First-principles data

At the BEEF-vdW level, Ba₆Bi₃Se₂ (I4/mmm) shows a ΔE_f of -1.20 eV atom⁻¹.
According to DFT (LDA), Ni₇Al (I4/mmm) has an average DOS within approximately ±0.2 eV of the Fermi level of 1.375 states/eV per atom, a spin polarization near the Fermi level of -61.83 % and a largest single-site spin moment (m_max) of 0.449 μB.
At the HISS level, Ru₂CoPt₄Ti (P4/mmm) (remark: not the ground state) shows an average DOS within approximately ±0.2 eV of the Fermi level of 0.247 states/eV per atom, a spin polarization near the Fermi level of -8.74 % and a largest single-site spin moment (m_max) of 2.659 μB.
According to optB88-vdW, CuAgSb₂Se₄ (Pmn2₁) (remark: doubtful: it includes the strain energy of another functional's geometry) has a ΔE_f of -0.18 eV atom⁻¹.